First-principles data

bare anatase TiO2(101), reaction Ti(CH3COO)4* + 4 H* (on O) → Ti vacancy holding 4 H + Ti(CH3COO)4(g) at a top Ti atom (originally bonded to 5 O), 1.55 nm² cell; rev-vdW-DF2//r2SCAN+rVV10 (remark: not checked against measurements; a state may be metastable; the last uptake includes an O atom's return to its site); energy to desorb the etch product: 3.06 eV